compound; system; theory; remark; d_avg of the bonds involved in the stretching mode [Å]
α-cristobalite SiO2(101) with 4.9 single silanols per nm²; "band of the N-H stretch of NH bonded to Mo and N (mixed with the symmetric N-H stretch of weakly hydrogen-bonded NH2 bonded to N; one mode per cell) at the reacting site after the step O-MoCl4* + N2H4 → O-MoCl3(NHNH2)* + HCl (earlier: MoCl5 binds at O-H and loses Cl as HCl), 1.6 nm² cell"; PBEsol; the product may have lower forms; 1.032